Cu₃Fe₃Sc₅CrO₁₅ in P31m, no. 157
functional: r2SCAN+U
bulk elastic modulus: 165 GPa

Ni₉Ge in P4/mmm, no. 123
functional: DFT-r2SCAN
modulus of elasticity in shear: 85 GPa
Young's modulus E: 224 GPa

(100)-oriented Ba₄Sb₂Se surface in I4̄2d, no. 122
functional: r2SCAN+rVV10
surface energy σ: 0.58 J/m²

K₄₂Ag₁₀MnTe₂₇ in C2, no. 5
functional: DFT-r2SCAN
ρ: 3.01 g/cc
formation energy ΔEcp relative to the most competing phases: 81 meV per atom
atomisation energy per atom: 2.58 eV atom⁻¹

ZrCoNi₂P in Pmma, no. 51
functional: r2SCAN+rVV10
heat of formation: -0.70 eV atom⁻¹

La₃Si₃Sb in P1̄, no. 2
functional: DFT-r2SCAN
volume: 27.9 A^3/atom

InAlSnO₅ in Pnnm, no. 58
functional: r2SCAN+rVV10
heat of formation: -2.26 eV atom⁻¹

CaPd5C3 in P3
functional: DFT-r2SCAN
volume: 14.1 A^3/atom

NaLiHgGe in P-1
functional: r2SCAN+rVV10
magnetic moment: 0.00 Bohr magnetons per atom

BaZnW₂Te₆ in P2, no. 3
functional: DFT-r2SCAN
ρ: 6.75 g/cc
formation energy ΔEcp relative to the most competing phases: 68 meV per atom
atomisation energy per atom: 3.85 eV atom⁻¹
DOS at EF: 0.12 per eV per atom

Ni2Pd7Te in C2/m
functional: DFT-PBEsol
remark: the magnetic order is undecided
highest magnetic moment on any atom: 0.77 Bohr magnetons
μ_0M_s: 0.17 T
unsigned degree of spin polarisation at EF: 29 %
energy gain of the FM state over the most stable alternative spin configuration: 0.0 meV per magnetic atom

PbBi₂MgO₈ in Imm2, no. 44
functional: DFT-HSE06
theoretical lowest direct bandgap: 0.54 eV

TeSeO₄ in P2₁, no. 4
functional: diffusion Monte Carlo on cohesion (with LDA's fixed nodes, against r2SCAN+rVV10)
DMC correction to E_coh: -0.29 eV atom⁻¹

MnFe₂O₄ (manganese ferrite) in P3m1, no. 156
functional: r2SCAN+U+rVV10
energy lowering from the most stable collinear to a non-collinear spin structure: 0.0 meV per magnetic atom
noncollinear stabilization energy with the crystal structure held fixed: 0.0 meV per magnetic atom
energy lowering from the most stable planar or collinear to a non-coplanar spin structure: 0.0 meV per magnetic atom
energy gain of the lowest magnetic state found (collinear or noncollinear) over the trial's own order: 0.0 meV per magnetic atom
net magnetization per magnetic atom after relaxation of the spin directions: 0.00 Bohr magnetons
μ₀M (noncollinearity allowed): 0.00 T

V2Mn3Ga in P-3m1
functional: DFT-r2SCAN
bulk elastic modulus: 89 GPa

Nb₅Fe₄Pd in C2/m, no. 12
functional: DFT-r2SCAN
ρ: 8.71 g/cc
formation energy ΔEcp relative to the most competing phases: 62 meV per atom
atomisation energy per atom: 5.53 eV atom⁻¹
DOS at EF: 1.00 per eV per atom

La₃ScGe₃ in Cc, no. 9
functional: DFT-r2SCAN
volume: 27.1 A^3/atom

Li₆TiSi in P4̄m2, no. 115
functional: DFT-r2SCAN
heat of formation: -0.18 eV atom⁻¹

V₃NiSb₅ in P1̄, no. 2
functional: r2SCAN+rVV10
heat of formation: -0.16 eV atom⁻¹

SnSiF in P1̄, no. 2
functional: r2SCAN+rVV10
magnetic moment: 0.00 Bohr magnetons per atom

CsSrFe₃O₆ in Pca2₁, no. 29
functional: r2SCAN+U
theoretical E_gap: 3.42 eV

scheelite-type LuVO4 in I41/a
functional: DFT-r2SCAN
magnetic moment: 0.00 Bohr magnetons per atom

Tl₂SiF₆ (thallium hexafluorosilicate) in Fm3̄m, no. 225
functional: r2SCAN+rVV10
magnetic moment: 0.00 Bohr magnetons per atom

(100)-oriented MgPt surface in P2₁3, no. 198
functional: DFT-r2SCAN
electron work function: 4.12 eV